At the DFT-HSE06 level, monoclinic AuBaO$_{2}$ (C2/m, no. 12) shows a mean bond length between the Ba site and its 6 nearest neighbours of 2.731 angstrom.
At the DFT-PBEsol level, tetragonal Ga$_{2}$TiZn (P4/mmm, no. 123) shows a frequency of the lowest Γ-point optical mode (negative values denote imaginary frequencies) of 152.3 1/cm.
According to DFT-r2SCAN, orthorhombic Be$_{2}$N$_{3}$P (Cmc2$_{1}$, no. 36) (at 5 GPa) (remark: without LO-TO splitting) has a top zone-centre optical mode of 1046 1/cm.
At the r2SCAN+D3(BJ) level, orthorhombic gallane (GaH$_{3}$) (Immm, no. 71) shows a D$_{calc}$ of 3.348 g/cc, a length of lattice vector a of 2.623 angstrom and a lattice parameter c of 8.045 angstrom.